Simulation summary

Q: What does r2SCAN give for cubic LaMg$_3$ (Fm$\bar{3}$m)?
A: The calculated density is 3.35 g/cc, the E$_{compound}$ − E$_{competing}$ phases is -22 meV atom⁻¹, the energy of cohesion is 2.42 eV atom⁻¹ and the electronic density of states at the Fermi level N(E$_F$) is 0.50 per eV per atom.

Q: What does HSE06 give for orthorhombic F$_6$Hg$_2$LuNa (Cmcm)?
A: The computed minimum direct band gap is 2.79 eV.

Task: estimate the r²SCAN+rVV10 result for tetragonal GaLiSe$_4$Sn (I$\bar{4}$).
Answer: net spin moment 0.00 Bohr magnetons per atom

Q: What does HSE06 give for tetragonal InO$_4$Pa (I4$_1$/amd)?
A: The computed band gap is 3.88 eV.

Task: estimate the r2SCAN result for rhombohedral B$_4$Lu$_3$O$_{12}$Y (R3m).
Answer: mean atomic volume 10.7 A^3/atom

Q: What does r2SCAN give for LaMgSn (Pnma)?
A: The mean atomic volume is 28.4 A^3/atom.

Q: What does r²SCAN+rVV10 give for monoclinic O$_7$Pb$_3$Rb$_2$ (P2/m)?
A: The calculated density is 6.92 g/cc, the E$_{compound}$ − E$_{competing}$ phases is 79 meV atom⁻¹ and the energy of cohesion is 3.78 eV atom⁻¹.

Task: estimate the r2SCAN result for hexagonal K$_3$LaO$_6$ (P6$_3$/mmc) (without spin polarization).
Answer: calculated density 2.64 g/cc and energy of cohesion 3.87 eV atom⁻¹

Task: estimate the diffusion Monte Carlo on cohesion (with LDA's fixed nodes) result for Zr2N2S (P-3m1).
Answer: E$_{coh}$ (DMC) 6.94 eV atom⁻¹

Q: What does HSE06 give for Ca4P2Te (R-3m)?
A: The computed minimum direct band gap is 2.82 eV.

Task: estimate the r²SCAN, harmonic result for tetragonal KP$_2$Rh$_2$ (I4/mmm).
Answer: lowest zone-center optical phonon frequency from r2SCAN (imaginary modes shown as negative) 97 cm^-1, ω$_{max}$(Γ) (r2SCAN, no LO-TO splitting) 392 cm^-1, lowest r2SCAN phonon frequency at zone-boundary points q = G/2 (negative if imaginary) 33 cm^-1, r²SCAN minimum phonon frequency (negative if imaginary, otherwise set to 0) 0 cm^-1, maximum phonon wavenumber at the r2SCAN level 392 cm^-1 and average phonon frequency (r2SCAN) 214 cm^-1

Task: estimate the r²SCAN+U result for triclinic Co$_2$Na$_3$O$_5$ (P$\bar{1}$).
Answer: largest local moment 0.78 μ_B, magnetization 0.00 T and magnetic energy difference ΔE = E$_{other}$ − E$_{FM}$ (lowest-energy other order) -1.3 meV per magnetic atom